Simulation summary

Formula & Case & Functional & Remark & Result \\
\hline
AlEt3 adsorbed on bare α-quartz SiO2(0001), closed by siloxane bridges & coverage 0.70 per nm², intact & HSE06-D3//r2SCAN+rVV10 & not checked against measurements; counts from the monomer, though the vapour can be largely dimers & binding energy to the surface (negative if bound) -0.79 eV \\
a-InGaZnO$_{4}$ with OH coverage of 6.9 nm⁻² & surface Ga atom (bonded to 3 O, and to O of the adsorbate; 1.1 Å below the adsorbate-free surface's top heavy atom) beside the adsorbed product of the step O-AlMe(OiPr)* + H2O → O-Al(OH)(OiPr)* + CH4 (earlier: AlMe2(OiPr) monomer binds at O-H and loses Me as CH4), coverage 0.86 × 10¹⁴ cm⁻² & r2SCAN ΔSCF on r2SCAN+rVV10 geometries & its lab check passed, but had no case like this; one small patch, and a learned potential made the glass; the surface is metastable, as it has a lower form; the product may have lower forms & Ga 2p3/2 BE shift from the substrate signal 0.83 eV; initial-state Ga 2p3/2 chemical shift referenced to the substrate signal 0.40 eV; Ga 2p3/2 final-state shift vs. the substrate line 0.43 eV \\